Calculated properties

- rutile SnO2 [P42/mnm], Rh dopant on a Sn site (Rh(Sn)), ground-state structure at each charge state q: HSE06 (remark: the supercell may bias an open shell's anisotropy; not checked against measurements) ΔE^f (q = 0, hydrostatic, ΔV/V0 = -1.5%) -101 meV, ΔE^f (q = 0, hydrostatic, ΔV/V0 = +1.5%) 97 meV, change in defect formation energy at -2% biaxial strain in the (001) plane for charge state 0 -197 meV, change in defect formation energy at +2% biaxial strain in the (001) plane for charge state 0 178 meV, ΔEf (q = 0) at -1% strain under uniaxial stress along [100] -20 meV, ΔEf (q = 0) at +1% strain under uniaxial stress along [100] 19 meV
- cubic diamond (C), complex formed by a substitutional Ge impurity and a substitutional Al impurity (Ge(C)–Al(C)), ground-state structure at each charge state q: HSE06 (remark: the pair may not be bound) change in defect formation energy at -1.5% volumetric strain under hydrostatic deformation, charge state -1, Fermi level at the VBM 923 meV, change in defect formation energy at +1.5% volumetric strain under hydrostatic deformation, charge state -1, Fermi level at the VBM -905 meV, ΔEf at -2% biaxial strain in the (001) plane, lowest-energy defect orientation, q = -1, EF = E_VBM 2019 meV, ΔEf at +2% biaxial strain in the (001) plane, lowest-energy defect orientation, q = -1, EF = E_VBM -2375 meV, formation enthalpy change of the defect in charge state -1 with uniaxial loading along [110] to -1% strain, preferred orientation, Fermi energy at the valence-band edge 438 meV, formation enthalpy change of the defect in charge state -1 with uniaxial loading along [110] to +1% strain, preferred orientation, Fermi energy at the valence-band edge -633 meV
- diamond cubic Si [Fd-3m], Se on Si's site next to interstitial Ni, in its lowest form at each charge: HSE06 change in defect formation energy at -1.5% volumetric strain under hydrostatic deformation, charge state +1, Fermi level at the VBM 94 meV, change in defect formation energy at +1.5% volumetric strain under hydrostatic deformation, charge state +1, Fermi level at the VBM -92 meV, ΔEf at -2% biaxial strain in the (001) plane, lowest-energy defect orientation, q = +1, EF = E_VBM 135 meV, ΔEf at +2% biaxial strain in the (001) plane, lowest-energy defect orientation, q = +1, EF = E_VBM -58 meV, formation enthalpy change of the defect in charge state +1 with uniaxial loading along [110] to -1% strain, preferred orientation, Fermi energy at the valence-band edge 74 meV, formation enthalpy change of the defect in charge state +1 with uniaxial loading along [110] to +1% strain, preferred orientation, Fermi energy at the valence-band edge -24 meV
- HfSiO4 [I41/amd], F on O's site next to Y on Hf's site, in its lowest form at each charge: HSE06 (remark: the supercell may bias an open shell's anisotropy; not checked against measurements) change in defect formation energy at -1.5% volumetric strain under hydrostatic deformation, charge state +1, Fermi level at the VBM 215 meV, change in defect formation energy at +1.5% volumetric strain under hydrostatic deformation, charge state +1, Fermi level at the VBM -213 meV, formation enthalpy change of the defect in charge state +1 with +2% equibiaxial strain in the (001) plane, Fermi energy at the valence-band edge -370 meV, formation enthalpy change of the defect in charge state +1 with uniaxial loading along [100] to -1% strain, preferred orientation, Fermi energy at the valence-band edge 57 meV, formation enthalpy change of the defect in charge state +1 with uniaxial loading along [100] to +1% strain, preferred orientation, Fermi energy at the valence-band edge -132 meV
- alpha-Al2O3, complex formed by a Ge dopant on an Al site and a C dopant on an Al site (Ge(Al)–C(Al)), ground-state structure at each charge state q: HSE06 (remark: not checked against measurements) ΔE^f (q = 0, hydrostatic, ΔV/V0 = -1.5%) 29 meV, ΔE^f (q = 0, hydrostatic, ΔV/V0 = +1.5%) -37 meV, change in defect formation energy at -2% biaxial strain in the (001) plane for charge state 0 -83 meV, change in defect formation energy at +2% biaxial strain in the (001) plane for charge state 0 34 meV, ΔEf (q = 0) at -1% strain under uniaxial stress along [100] -13 meV, ΔEf (q = 0) at +1% strain under uniaxial stress along [100] 7 meV
- zinc-blende BAs, complex formed by a Si dopant on a B site and a Si dopant on a B site (Si(B)–Si(B)), ground-state structure at each charge state q: HSE06 (remark: not checked against measurements) ΔE^f (q = 0, hydrostatic, ΔV/V0 = -1.5%) 354 meV, ΔE^f (q = 0, hydrostatic, ΔV/V0 = +1.5%) -345 meV, ΔEf at -2% biaxial strain in the (001) plane, lowest-energy defect orientation, q = 0 535 meV, ΔEf at +2% biaxial strain in the (001) plane, lowest-energy defect orientation, q = 0 -792 meV, change in defect formation energy at -1% strain under uniaxial stress along [110] for charge state 0, most favorable orientation 73 meV, change in defect formation energy at +1% strain under uniaxial stress along [110] for charge state 0, most favorable orientation -203 meV
- HfZrO4 [Pc], complex formed by a Zr vacancy and a Ta dopant on a Hf site (V(Zr)–Ta(Hf)), ordered alloy, lowest-energy configuration for each charge state: HSE06 (remark: not checked against measurements) change in defect formation energy at -1.5% volumetric strain under hydrostatic deformation, charge state -1, Fermi level at the VBM 15 meV, change in defect formation energy at +1.5% volumetric strain under hydrostatic deformation, charge state -1, Fermi level at the VBM -33 meV, formation enthalpy change of the defect in charge state -1 with -2% equibiaxial strain in the (001) plane, Fermi energy at the valence-band edge -312 meV, formation enthalpy change of the defect in charge state -1 with +2% equibiaxial strain in the (001) plane, Fermi energy at the valence-band edge 116 meV, formation energy relative to the unstrained crystal at -1% strain under [100] uniaxial stress, charge -1, Fermi energy at the valence band edge -88 meV, formation energy relative to the unstrained crystal at +1% strain under [100] uniaxial stress, charge -1, Fermi energy at the valence band edge 70 meV
- m-ZrO2, complex formed by a Si dopant on a Zr site and a Ca dopant on a Zr site (Si(Zr)–Ca(Zr)), ground-state structure at each charge state q: HSE06 (remark: not checked against measurements) change in defect formation energy at -1.5% volumetric strain under hydrostatic deformation, charge state -2, Fermi level at the VBM 160 meV, change in defect formation energy at +1.5% volumetric strain under hydrostatic deformation, charge state -2, Fermi level at the VBM -132 meV, formation enthalpy change of the defect in charge state -2 with -2% equibiaxial strain in the (001) plane, Fermi energy at the valence-band edge 272 meV, formation enthalpy change of the defect in charge state -2 with +2% equibiaxial strain in the (001) plane, Fermi energy at the valence-band edge -314 meV, formation energy relative to the unstrained crystal at -1% strain under [100] uniaxial stress, charge -2, Fermi energy at the valence band edge 170 meV, formation energy relative to the unstrained crystal at +1% strain under [100] uniaxial stress, charge -2, Fermi energy at the valence band edge -176 meV
- zinc-blende ZnS, Co dopant on a Zn site (Co(Zn)), ground-state structure at each charge state q: HSE06 (remark: not checked against measurements) ΔE^f (q = 0, hydrostatic, ΔV/V0 = -1.5%) -7 meV, ΔE^f (q = 0, hydrostatic, ΔV/V0 = +1.5%) 6 meV, ΔEf at -2% biaxial strain in the (001) plane, lowest-energy defect orientation, q = 0 -8 meV, ΔEf at +2% biaxial strain in the (001) plane, lowest-energy defect orientation, q = 0 6 meV, change in defect formation energy at -1% strain under uniaxial stress along [110] for charge state 0, most favorable orientation -2 meV, change in defect formation energy at +1% strain under uniaxial stress along [110] for charge state 0, most favorable orientation 2 meV
- low quartz (SiO2), complex formed by a Mg dopant on a Si site and a Hf dopant on a Si site (Mg(Si)–Hf(Si)), ground-state structure at each charge state q: HSE06 (remark: the supercell may bias an open shell's anisotropy; depends on the cell's size; not checked against measurements) change in defect formation energy at -1.5% volumetric strain under hydrostatic deformation, charge state -1, Fermi level at the VBM 97 meV, change in defect formation energy at +1.5% volumetric strain under hydrostatic deformation, charge state -1, Fermi level at the VBM -98 meV, formation enthalpy change of the defect in charge state -1 with -2% equibiaxial strain in the (001) plane, Fermi energy at the valence-band edge 350 meV, formation enthalpy change of the defect in charge state -1 with +2% equibiaxial strain in the (001) plane, Fermi energy at the valence-band edge -353 meV, formation enthalpy change of the defect in charge state -1 with uniaxial loading along [100] to -1% strain, preferred orientation, Fermi energy at the valence-band edge 60 meV, formation enthalpy change of the defect in charge state -1 with uniaxial loading along [100] to +1% strain, preferred orientation, Fermi energy at the valence-band edge -141 meV
- monoclinic HfO2 [P21/c], complex formed by a Ta dopant on a Hf site and an Al dopant on a Hf site (Ta(Hf)–Al(Hf)), ground-state structure at each charge state q: HSE06 (remark: the pair may not be bound; the supercell may bias an open shell's anisotropy; not checked against measurements) change in defect formation energy at -1.5% volumetric strain under hydrostatic deformation, charge state -2, Fermi level at the VBM -30 meV, change in defect formation energy at +1.5% volumetric strain under hydrostatic deformation, charge state -2, Fermi level at the VBM 71 meV, formation enthalpy change of the defect in charge state -2 with -2% equibiaxial strain in the (001) plane, Fermi energy at the valence-band edge -247 meV, formation enthalpy change of the defect in charge state -2 with +2% equibiaxial strain in the (001) plane, Fermi energy at the valence-band edge 200 meV, formation energy relative to the unstrained crystal at -1% strain under [100] uniaxial stress, charge -2, Fermi energy at the valence band edge 73 meV, formation energy relative to the unstrained crystal at +1% strain under [100] uniaxial stress, charge -2, Fermi energy at the valence band edge -64 meV
- bixbyite Y2O3, complex formed by a Zr dopant on an Y site and a Zr dopant on an Y site (Zr(Y)–Zr(Y)), ground-state structure at each charge state q: HSE06 (remark: the supercell may bias an open shell's anisotropy; not checked against measurements) change in defect formation energy at -1.5% volumetric strain under hydrostatic deformation, charge state -1, Fermi level at the VBM -80 meV, change in defect formation energy at +1.5% volumetric strain under hydrostatic deformation, charge state -1, Fermi level at the VBM 68 meV, ΔEf at -2% biaxial strain in the (001) plane, lowest-energy defect orientation, q = -1, EF = E_VBM -149 meV, ΔEf at +2% biaxial strain in the (001) plane, lowest-energy defect orientation, q = -1, EF = E_VBM 30 meV, formation enthalpy change of the defect in charge state -1 with uniaxial loading along [110] to -1% strain, preferred orientation, Fermi energy at the valence-band edge -58 meV, formation enthalpy change of the defect in charge state -1 with uniaxial loading along [110] to +1% strain, preferred orientation, Fermi energy at the valence-band edge -27 meV
- MgO [Fm-3m], complex formed by a Sc dopant on a Mg site and a N dopant on an O site (Sc(Mg)–N(O)), ground-state structure at each charge state q: HSE06 (remark: the pair may not be bound; the supercell may bias an open shell's anisotropy; not checked against measurements) change in defect formation energy at -1.5% volumetric strain under hydrostatic deformation, charge state +2, Fermi level at the VBM 166 meV, change in defect formation energy at +1.5% volumetric strain under hydrostatic deformation, charge state +2, Fermi level at the VBM -161 meV, ΔEf at -2% biaxial strain in the (001) plane, lowest-energy defect orientation, q = +2, EF = E_VBM 420 meV, ΔEf at +2% biaxial strain in the (001) plane, lowest-energy defect orientation, q = +2, EF = E_VBM -236 meV, formation enthalpy change of the defect in charge state +2 with uniaxial loading along [110] to -1% strain, preferred orientation, Fermi energy at the valence-band edge 122 meV, formation enthalpy change of the defect in charge state +2 with uniaxial loading along [110] to +1% strain, preferred orientation, Fermi energy at the valence-band edge 17 meV
- wurtzite GaN [P63mc], Ca on Ga's site next to Si on Ga's site, in its lowest form at each charge: HSE06 (remark: not checked against measurements) ΔE^f (q = 0, hydrostatic, ΔV/V0 = -1.5%) 98 meV, ΔE^f (q = 0, hydrostatic, ΔV/V0 = +1.5%) -97 meV, change in defect formation energy at -2% biaxial strain in the (001) plane for charge state 0 285 meV, change in defect formation energy at +2% biaxial strain in the (001) plane for charge state 0 -322 meV, change in defect formation energy at -1% strain under uniaxial stress along [100] for charge state 0, most favorable orientation 36 meV, change in defect formation energy at +1% strain under uniaxial stress along [100] for charge state 0, most favorable orientation -81 meV
- CuAu-type InGaAs2, In antisite on the As site (In(As)), ordered alloy, lowest-energy configuration for each charge state: HSE06 (remark: the spin is unsure; not checked against measurements) change in defect formation energy at -1.5% volumetric strain under hydrostatic deformation, charge state +2, Fermi level at the VBM 128 meV, change in defect formation energy at +1.5% volumetric strain under hydrostatic deformation, charge state +2, Fermi level at the VBM -131 meV, formation enthalpy change of the defect in charge state +2 with +2% equibiaxial strain in the (001) plane, Fermi energy at the valence-band edge -281 meV, formation enthalpy change of the defect in charge state +2 with uniaxial loading along the tetragonal-cell [100] direction to +1% strain, preferred orientation, Fermi energy at the valence-band edge -82 meV
- zircon (ZrSiO4), complex formed by a N dopant on an O site and a La dopant on a Zr site (N(O)–La(Zr)), ground-state structure at each charge state q: HSE06 (remark: the pair may not be bound; the supercell may bias an open shell's anisotropy; not checked against measurements) change in defect formation energy at -1.5% volumetric strain under hydrostatic deformation, charge state -1, Fermi level at the VBM 422 meV, change in defect formation energy at +1.5% volumetric strain under hydrostatic deformation, charge state -1, Fermi level at the VBM -413 meV, formation enthalpy change of the defect in charge state -1 with -2% equibiaxial strain in the (001) plane, Fermi energy at the valence-band edge 777 meV, formation enthalpy change of the defect in charge state -1 with +2% equibiaxial strain in the (001) plane, Fermi energy at the valence-band edge -679 meV, formation enthalpy change of the defect in charge state -1 with uniaxial loading along [100] to -1% strain, preferred orientation, Fermi energy at the valence-band edge 163 meV, formation enthalpy change of the defect in charge state -1 with uniaxial loading along [100] to +1% strain, preferred orientation, Fermi energy at the valence-band edge -185 meV
- 4H-SiC [P63mc], Al on Si's site next to P on Si's site, in its lowest form at each charge: HSE06 (remark: not checked against measurements) ΔE^f (q = 0, hydrostatic, ΔV/V0 = -1.5%) 18 meV, ΔE^f (q = 0, hydrostatic, ΔV/V0 = +1.5%) -18 meV, change in defect formation energy at -2% biaxial strain in the (001) plane for charge state 0 55 meV, change in defect formation energy at +2% biaxial strain in the (001) plane for charge state 0 -66 meV, change in defect formation energy at -1% strain under uniaxial stress along [100] for charge state 0, most favorable orientation 7 meV, change in defect formation energy at +1% strain under uniaxial stress along [100] for charge state 0, most favorable orientation -20 meV
- B4 ZnO, complex formed by an In dopant on a Zn site and a Cu dopant on a Zn site (In(Zn)–Cu(Zn)), ground-state structure at each charge state q: HSE06 (remark: a doubtful electronic state; not checked against measurements) change in defect formation energy at -1.5% volumetric strain under hydrostatic deformation, charge state +1, Fermi level at the VBM 112 meV, change in defect formation energy at +1.5% volumetric strain under hydrostatic deformation, charge state +1, Fermi level at the VBM -108 meV, formation enthalpy change of the defect in charge state +1 with +2% equibiaxial strain in the (001) plane, Fermi energy at the valence-band edge -260 meV, formation enthalpy change of the defect in charge state +1 with uniaxial loading along [100] to -1% strain, preferred orientation, Fermi energy at the valence-band edge 42 meV, formation enthalpy change of the defect in charge state +1 with uniaxial loading along [100] to +1% strain, preferred orientation, Fermi energy at the valence-band edge -36 meV
- w-AlN, complex formed by an Al vacancy and a Be dopant on an Al site (V(Al)–Be(Al)), ground-state structure at each charge state q: HSE06 (remark: the spin is unsure; not checked against measurements) ΔE^f (q = 0, hydrostatic, ΔV/V0 = -1.5%) 31 meV, ΔE^f (q = 0, hydrostatic, ΔV/V0 = +1.5%) -47 meV, change in defect formation energy at -2% biaxial strain in the (001) plane for charge state 0 -73 meV, change in defect formation energy at +2% biaxial strain in the (001) plane for charge state 0 -82 meV, change in defect formation energy at -1% strain under uniaxial stress along [100] for charge state 0, most favorable orientation -9 meV, change in defect formation energy at +1% strain under uniaxial stress along [100] for charge state 0, most favorable orientation -8 meV
- zinc-blende GaAs, complex formed by a Si dopant on a Ga site and a Cu dopant on a Ga site (Si(Ga)–Cu(Ga)), ground-state structure at each charge state q: HSE06 change in defect formation energy at -1.5% volumetric strain under hydrostatic deformation, charge state -1, Fermi level at the VBM -59 meV, change in defect formation energy at +1.5% volumetric strain under hydrostatic deformation, charge state -1, Fermi level at the VBM 54 meV, ΔEf at -2% biaxial strain in the (001) plane, lowest-energy defect orientation, q = -1, EF = E_VBM -184 meV, ΔEf at +2% biaxial strain in the (001) plane, lowest-energy defect orientation, q = -1, EF = E_VBM -70 meV, formation enthalpy change of the defect in charge state -1 with uniaxial loading along [110] to -1% strain, preferred orientation, Fermi energy at the valence-band edge -83 meV, formation enthalpy change of the defect in charge state -1 with uniaxial loading along [110] to +1% strain, preferred orientation, Fermi energy at the valence-band edge -16 meV
- rutile GeO2 [P42/mnm], As on Ge's site next to Sb on Ge's site, in its lowest form at each charge: HSE06 (remark: not checked against measurements) ΔE^f (q = 0, hydrostatic, ΔV/V0 = -1.5%) 403 meV, ΔE^f (q = 0, hydrostatic, ΔV/V0 = +1.5%) -385 meV, change in defect formation energy at -2% biaxial strain in the (001) plane for charge state 0 615 meV, change in defect formation energy at +2% biaxial strain in the (001) plane for charge state 0 -492 meV, ΔEf (q = 0) at -1% strain under uniaxial stress along [100] 74 meV, ΔEf (q = 0) at +1% strain under uniaxial stress along [100] -79 meV
- zinc-blende InP [F-43m], Ni on In's site, in its lowest form at each charge: HSE06 change in defect formation energy at -1.5% volumetric strain under hydrostatic deformation, charge state -1, Fermi level at the VBM -105 meV, change in defect formation energy at +1.5% volumetric strain under hydrostatic deformation, charge state -1, Fermi level at the VBM 97 meV, ΔEf at -2% biaxial strain in the (001) plane, lowest-energy defect orientation, q = -1, EF = E_VBM -230 meV, ΔEf at +2% biaxial strain in the (001) plane, lowest-energy defect orientation, q = -1, EF = E_VBM -43 meV, formation enthalpy change of the defect in charge state -1 with uniaxial loading along [110] to -1% strain, preferred orientation, Fermi energy at the valence-band edge -95 meV, formation enthalpy change of the defect in charge state -1 with uniaxial loading along [110] to +1% strain, preferred orientation, Fermi energy at the valence-band edge -27 meV
- β-Si3N4 [P63/m], Mg on Si's site next to interstitial H, in its lowest form at each charge: HSE06 (remark: not checked against measurements) change in defect formation energy at -1.5% volumetric strain under hydrostatic deformation, charge state -1, Fermi level at the VBM 260 meV, change in defect formation energy at +1.5% volumetric strain under hydrostatic deformation, charge state -1, Fermi level at the VBM -262 meV, formation enthalpy change of the defect in charge state -1 with -2% equibiaxial strain in the (001) plane, Fermi energy at the valence-band edge 415 meV, formation enthalpy change of the defect in charge state -1 with +2% equibiaxial strain in the (001) plane, Fermi energy at the valence-band edge -495 meV, formation enthalpy change of the defect in charge state -1 with uniaxial loading along [100] to -1% strain, preferred orientation, Fermi energy at the valence-band edge 11 meV, formation enthalpy change of the defect in charge state -1 with uniaxial loading along [100] to +1% strain, preferred orientation, Fermi energy at the valence-band edge -105 meV
- wurtzite BeO, complex formed by an O vacancy and a Li dopant on a Be site (V(O)–Li(Be)), ground-state structure at each charge state q: HSE06 (remark: not checked against measurements) change in defect formation energy at -1.5% volumetric strain under hydrostatic deformation, charge state -1, Fermi level at the VBM 46 meV, change in defect formation energy at +1.5% volumetric strain under hydrostatic deformation, charge state -1, Fermi level at the VBM -54 meV, formation enthalpy change of the defect in charge state -1 with -2% equibiaxial strain in the (001) plane, Fermi energy at the valence-band edge 93 meV, formation enthalpy change of the defect in charge state -1 with +2% equibiaxial strain in the (001) plane, Fermi energy at the valence-band edge -267 meV, formation enthalpy change of the defect in charge state -1 with uniaxial loading along [100] to -1% strain, preferred orientation, Fermi energy at the valence-band edge 17 meV, formation enthalpy change of the defect in charge state -1 with uniaxial loading along [100] to +1% strain, preferred orientation, Fermi energy at the valence-band edge -53 meV